{"compound": "Rb2Bi2O5", "space_group": "P1", "method": "r2SCAN shifted to the HSE06 gap", "refractive index at 589 nm nearly normal to the ab plane": 1.91, "real part of the refractive index at 589 nm with the electric field 22° off the b axis": 2.02, "principal refractive index at 589 nm (7° from a)": 2.03}
{"compound": "Ba3RhO5", "space_group": "P4/mbm", "method": "r2SCAN shifted to the HSE06 gap", "no(589 nm)": 2.20, "refractive index along the c axis at 589 nm": 2.63}